Nb3CrAl2C2 (space group P3m1), Zn substituting for Al (15-fold site), 1 in 8
functional: rMS-RPBEl
density of states within about 0.4 eV of the Fermi level: 0.445 states/eV per atom

orthorhombic Cd2Sn4Se5S (space group Cmmm, orthorhombic)
functional: DFT-HSE06
theoretical band gap: 0.00 eV

La3Ga2Ge4, thin film exposing the (001) face, around 8 Å in thickness, indices relative to the ordered structure's axes, outermost Ga exchanged for Sn
functional: HISS+SOC
remark: doubtful
work function: 3.87 eV

CaS2O6, nanosheet
functional: DFT-r2SCAN
lattice constant a: 5.655 Å
height between the outermost atoms: 2.850 Å

monoclinic InRhF6 (space group C2/m, monoclinic), nanosheet, 3-layer
functional: optB88-vdW
ionization energy: 7.57 eV

W2S3Te, nanosheet
functional: HISS
remark: doubtful
electron affinity: 4.26 eV

orthorhombic In4TeS3 (space group Fmm2, orthorhombic)
functional: PET-MAD-S 1.6 (machine-learned potential)
volume: 28.3 Å³/atom

tetragonal HoMn2Si2 (space group I4/mmm, tetragonal)
functional: DFT-HSE06
net magnetic moment: 1.78 μB/atom
experiment: saturation moment per atom = 1.33 μB (ThCr2Si2 type, powder, 4.2 K, at 20 kOe, Faraday method)